DFT results

wurtzite GaAs / r2SCAN+rVV10 / formation energy -0.4 eV/atom [experiment: GaAs (F-43m): formation enthalpy = -71 kJ/mol (298 K)]
ZrAuIn in No. 190 / r2SCAN / formation energy -0.5 eV/atom
Ba3InAs3 in Pnma / r2SCAN+rVV10 / formation energy -1.2 eV/atom
Hf4CO in No. 14 / r2SCAN / formation energy -1.3 eV/atom
BaAl(BO3)F2 in No. 190 / r2SCAN / formation energy -3.5 eV/atom
cristobalite-type BPO4 / r2SCAN / formation energy -2.5 eV/atom
zinc-blende GaP in F-43m / r2SCAN / formation energy -0.5 eV/atom [experiment: formation enthalpy = -101 kJ/mol, or -0.523 eV/atom]
Ti2MoTl in P4/mmm / r2SCAN / formation energy -0.1 eV/atom
NaLiCdO2 in No. 156 / r2SCAN / formation energy -1.5 eV/atom
Ni2SbTe in No. 187 / r2SCAN / formation energy -0.2 eV/atom
PtSnSi in R-3m / PBEsol / formation energy -0.5 eV/atom
MnCr2O4 in Fd-3m / r2SCAN+U / formation energy -2.3 eV/atom
WRh8 in No. 139 / r2SCAN / formation energy -0.1 eV/atom
Sr2FeO3Br in No. 129 / r2SCAN+U+rVV10 / formation energy -2.6 eV/atom
Bi2O2S in Pnnm / r2SCAN+rVV10 / formation energy -1.1 eV/atom
Rb2AgVCl6 in P-3m1 / HSE06 / formation energy -1.7 eV/atom